First-principles data

- NbSiSb [P4/nmm]: AM05 density of electronic states g(E) within roughly 0.2 eV on either side of the Fermi level 0.184 states/eV per atom
- Ba₂GaMg₂ [C2/c]: r2SCAN+D3(BJ) density of electronic states g(E) within roughly 0.2 eV on either side of the Fermi level 0.592 states/eV per atom
- C40 Si₂Ti(0001) surface [P6₂22], film thickness 8.7 Å: LDA density of electronic states g(E) within roughly 0.2 eV on either side of the Fermi level 0.482 states/eV per atom
- InPtRh₂(100) surface [I4/mmm], film thickness 6.0 Å: HISS density of electronic states g(E) within roughly 0.2 eV on either side of the Fermi level 0.557 states/eV per atom
- Mg₂Rh₂Si(100) surface [P4/mbm], film thickness 12.1 Å: OFR2 density of electronic states g(E) within roughly 0.2 eV on either side of the Fermi level 0.562 states/eV per atom
- Hf₆InN(112̄0) surface [R3̄], film thickness 12.6 Å: r2SCAN+SOC density of electronic states g(E) within roughly 0.2 eV on either side of the Fermi level 0.852 states/eV per atom
- LaMg₅Y₂(100) surface [I4/mmm], film thickness 7.9 Å: HISS density of electronic states g(E) within roughly 0.2 eV on either side of the Fermi level 0.834 states/eV per atom
- Cr₂W(001) surface [I4/mmm], film thickness 17.6 Å: GGA-PBEsol density of electronic states g(E) within roughly 0.2 eV on either side of the Fermi level 0.783 states/eV per atom, spin polarization near the Fermi level 6.39 %, maximum local spin moment 2.080 μB
- CoNiSi2 [P21], (001) surface, 4.4 Å film: GGA-PBEsol density of electronic states g(E) within roughly 0.2 eV on either side of the Fermi level 0.537 states/eV per atom
- P₂Pt₂SrY(112̄0) surface [P3̄m1], film thickness 6.1 Å: LDA density of electronic states g(E) within roughly 0.2 eV on either side of the Fermi level 0.787 states/eV per atom
- AgIrMoW, (001) film, thickness t ≈ 10 Å (ordered-cell indices), Ta substitution at the outermost Mo sites: rev-vdW-DF2 density of electronic states g(E) within roughly 0.2 eV on either side of the Fermi level 0.666 states/eV per atom
- Mo₅NbTa₄(110) surface [P4/mmm], film thickness 4.5 Å: HSEsol (remark: doubtful) density of electronic states g(E) within roughly 0.2 eV on either side of the Fermi level 0.953 states/eV per atom